Compound; Symmetry; Theory; Result; experimental value
NbTlTeO₆; Ima2; r2SCAN; "electron m* (∥ b) 0.76 m_e; effective mass of electrons along the crystallographic a axis 1.4 m_e; electron m* (∥ c) 3.0 m_e"; -
Sn₃La₅O; P6₃/mcm; r2SCAN; "mean Bader atomic volume of lanthanum 24.9 Å3; mean Bader atomic volume of tin 41.4 Å3; mean Bader atomic volume of oxygen 15.1 Å3"; -
AuBa₆N₂; C2/m; r2SCAN+rVV10; "mean Bader atomic volume of barium 44.2 Å3; mean Bader atomic volume of gold 54.0 Å3; mean Bader atomic volume of nitrogen 24.0 Å3"; -
GaPd₃Sc; Cmcm; r2SCAN; "R at λ = 450 nm 39 %; R at λ = 550 nm 48 %; R at λ = 633 nm 50 %; R at λ = 650 nm 51 %"; -
Cu₄PtZr; F4̄3m; r2SCAN; "Zr 4d contribution to N(E_F) in states per eV per Zr atom 0.28; Pt 5d contribution to N(E_F) in states per eV per Pt atom 0.095; Cu 3d contribution to N(E_F) in states per eV per Cu atom 0.093"; -
K4Zn2GeSi; Amm2; r2SCAN; electron band mass 0.77 m_e; -
AuCa₃O; Pm3̄m; r2SCAN; "Ca 3d contribution to N(E_F) in states per eV per Ca atom 0.32; Au 5d contribution to N(E_F) in states per eV per Au atom 0.040; O 2p contribution to N(E_F) in states per eV per O atom 0.026"; -
Au₂AgMg₈; C2/m; r2SCAN; "nearest-neighbour Mg–Au distance 2.68 Å; nearest-neighbour Mg–Ag distance 2.82 Å"; -
ordered Ba₀.₅Sr₀.₅Zn; P4/mmm; r2SCAN; "optical absorption per unit volume of a small spherical particle in water between 400 and 700 nm 37 μm²/μm³; optical absorption per unit volume of a small spherical particle in water between 700 and 1350 nm 6.4 μm²/μm³"; -
Fe₈Hf₃Y; R3m; r2SCAN; "plasma frequency ω_p 2.95 eV; Fermi velocity v_F (rms) 3.07 ×10⁵ m/s; λ × ρ_0 18.7 ×10⁻¹⁶ Ω m²; ω_p,min 2.87 eV; plasma frequency along the direction where it is highest 2.99 eV; resistivity–mean free path product along the best axis 18.3 ×10⁻¹⁶ Ω m²"; -
PdTaGe; Pnma; r2SCAN; "R at λ = 450 nm 49 %; R at λ = 550 nm 48 %; R at λ = 633 nm 51 %; R at λ = 650 nm 50 %"; -
PdTlK₂F₆; C2/m; r2SCAN; energy separation to the next valence band of the same spin 0.99 eV; -
TlBSe₄; C2/c; r2SCAN+rVV10; "hole effective mass at 14 degrees from the crystallographic a direction 0.55 m_e; hole effective mass along the b axis 2.2 m_e; m_h* (14° from c*) 2.6 m_e"; -
Hf4AlC3; P63/mmc; r2SCAN; "electric field gradient V_zz at Al -5.01 ×10²¹ V/m²; asymmetry parameter η of the Al EFG tensor 0.00; Al quadrupolar coupling constant C_Q (absolute value) 17.8 MHz; highest Al NQR frequency 5.33 MHz"; -
Ir₂RhZr; P4/mmm; r2SCAN; "average partial charge on zirconium by Bader partitioning 1.83 e; average partial charge on rhodium by Bader partitioning -0.39 e; average partial charge on iridium by Bader partitioning -0.72 e"; -
Ga₄PtPdSr₂; Amm2; r2SCAN; "ε″ (interband, 0.5 eV) 46; ε″ (interband, 0.75 eV) 48; ε″ (interband, 1 eV) 31; ε″ (interband, 1.25 eV) 28; ε″ (interband, 1.5 eV) 20; ε″ (interband, 2 eV) 11"; -
Pt; I4/mmm; r2SCAN; compression modulus 266 GPa; Pt (fcc, Fm-3m): bulk modulus = 276 GPa (298 K, annealed)
IrMnMg₂O₆; R3; r2SCAN+U; volume per atom 10.1 Å³/atom; -
Ga₂ZnPdSc₄; R3̄m; r2SCAN; "Zn quadrupolar coupling constant C_Q (absolute value) 1.81 MHz; highest Zn NQR frequency 0.544 MHz; electric field gradient V_zz at Ga -0.26 ×10²¹ V/m²; asymmetry parameter η of the Ga EFG tensor 0.00; Ga quadrupolar coupling constant C_Q (absolute value) 1.09 MHz; highest Ga NQR frequency 0.545 MHz"; -
InIr₂Nb₂Sb; I4̄2d; GW (G₀W₀@r2SCAN); calculated band gap 0.70 eV; -
AlZn₃Hf₂; Pmm2; r2SCAN; "C11 201 GPa; C12 79.5 GPa; C13 78.5 GPa; C22 238 GPa; C23 59.0 GPa; C33 241 GPa"; -
ZrCoIn; Pmma; r2SCAN; volume per atom 17.9 Å³/atom; -
Sr2YPd4Ga3; P-4m2; r2SCAN; "electric field gradient V_zz at Sr 1.81 ×10²¹ V/m²; asymmetry parameter η of the Sr EFG tensor 0.01; Sr quadrupolar coupling constant C_Q (absolute value) 13.4 MHz; highest Sr NQR frequency 2.23 MHz; electric field gradient V_zz at Y 8.43 ×10²¹ V/m²; asymmetry parameter η of the Y EFG tensor 0.00"; -
AuPdScY; F4̄3m; r2SCAN; "spectral position of the reflectivity minimum 400 nm; reflectivity at the dip wavelength 19 %"; -
Sr2Au4Zn3Sn; P-4m2; r2SCAN; volume per atom 22.1 Å³/atom; -
Zn₂Cu₃Ca; Cmcm; r2SCAN; "electric field gradient V_zz at Ca 1.82 ×10²¹ V/m²; asymmetry parameter η of the Ca EFG tensor 0.70; Ca quadrupolar coupling constant C_Q (absolute value) 1.80 MHz; highest Ca NQR frequency 0.365 MHz; electric field gradient V_zz at Zn 2.79 ×10²¹ V/m²; asymmetry parameter η of the Zn EFG tensor 0.27"; -
FeVO₄ (iron vanadate); C2/m; r2SCAN+U; electron band mass 4.20 m_e; -
ZnCu₂SiSeS₃; Cm; r2SCAN; "Zn quadrupolar coupling constant C_Q (absolute value) 9.18 MHz; highest Zn NQR frequency 2.75 MHz; electric field gradient V_zz at Si 0.177 ×10²¹ V/m²; asymmetry parameter η of the Si EFG tensor 0.42; electric field gradient V_zz at Se 23.8 ×10²¹ V/m²; asymmetry parameter η of the Se EFG tensor 0.52"; -
HgPd₅Se; P4/mmm; r2SCAN; "nearest-neighbour Pd–Se distance 2.53 Å; nearest-neighbour Pd–Hg distance 2.86 Å"; -
GaIn₂Ni₂; Immm; r2SCAN; "ε″ (interband, 0.5 eV) 20; ε″ (interband, 0.75 eV) 13; ε″ (interband, 1 eV) 14; ε″ (interband, 1.25 eV) 18; ε″ (interband, 1.5 eV) 18; ε″ (interband, 2 eV) 14"; -
VKOF₄; P2₁/c; r2SCAN; r2SCAN band gap without spin-orbit coupling 3.83 eV; -
V₃SrO₇; Pnma; r2SCAN+U; energy separation to the next valence band of the same spin 0.00 eV; -